Calculated properties

| Formula | System | Theory | Remark | ¹¹⁵In hyperfine tensor average (A_xx + A_yy + A_zz)/3 [MHz] | Principal ¹¹⁵In hyperfine coupling constant of least magnitude [MHz] | Principal value of A(¹¹⁵In) with the second-largest magnitude [MHz] | Largest-magnitude principal value of the ¹¹⁵In hyperfine tensor [MHz] |
|---|---|---|---|---|---|---|---|
| a-InGaZnO4 at a low density of 5.24 g/cm³ | In atom (neighbours O at 2.07, 2.07, 2.11, 2.12 and 2.32 Å; nearest metal Zn at 2.96 Å; 5.73 Å from the defect) at an O vacancy holding one H (charge 0; as H on metal; the missing O was bonded to 2 In and 2 Zn; nearest metals In at 2.1 Å, Zn at 2.4 Å, In at 2.4 Å, Zn at 2.6 Å and Ga at 4.1 Å) | r²SCAN | not checked against measurements; a learned potential made the glass; this method's Ga and In couplings were 30 to 70% too small in two measured radicals; the isotropic part lacks core polarization; this form is never the stable one in HSE06 | 90.8 | 88.2 | 88.7 | 95.6 |